DFT results

At the optB88-vdW//rev-vdW-DF2 level, the reaction RuOF4* + BH2* → RuOF3* + BH2F* on Ru(0001) (remark: the same calculation in rev-vdW-DF2 missed its lab check) shows an activation barrier with respect to the separately adsorbed reactants of 0.59 eV. According to ωB97X-D3(BJ), an intermediate of the gas-phase reaction RuO4 + Si(NH2)3 → RuO3 + Si(O)(NH2)3 (doublet, with both the old and the new bonds; second reactant: a molecular model of a K centre, which is a threefold Si with an unpaired electron; surface modeled: silicon nitride) has a Ru-O bond length (bond that breaks during the reaction) of 1.83 Å, a MBO(Ru–O) for the bond broken during the reaction of 0.90, a r_Si–O (bond formed during the reaction) of 1.70 Å and a Mayer bond order of the Si–O bond formed in the reaction of 0.90.